Computed values

beta-gallium oxide, (Fe_Ga + Ge_Ga) complex, charge 0, spin 2, on the Ga site with 4 O at a mean 1.84 Å and the Ga site with 6 O at a mean 2.00 Å, about C1 symmetry, nucleus: Fe with 6 O at 2.00 to 2.20 Å, part of the defect and with the most spin by PBEsol on HSE06 geometries (remark: transition-metal guests' couplings missed their lab check; the orbital term is left out, and may be large) → isotropic ⁵⁷Fe hyperfine coupling a -18.7 MHz, axial ⁵⁷Fe hyperfine coupling b (A∥ = a + 2b) 4.51 MHz
gallium nitride, (Fe_Ga + Li_i) complex, charge 0, spin 2, about Cs symmetry, nucleus: Fe with 4 N at 1.97 to 2.15 Å and 1 Li at 2.33 Å, part of the defect and with the most spin by r2SCAN on HSE06 geometries (remark: transition-metal guests' couplings missed their lab check; the orbital term is left out, and may be large) → isotropic ⁵⁷Fe hyperfine coupling a -7.40 MHz, axial ⁵⁷Fe hyperfine coupling b (A∥ = a + 2b) 5.27 MHz